DFT results

r²SCAN+U run on Li2CrO3 in I4/mmm finished: atomic volume = 8.2 Å³/atom
HSE06 run on NaScSe2 in R-3m finished: calculated minimum direct band gap = 3.05 eV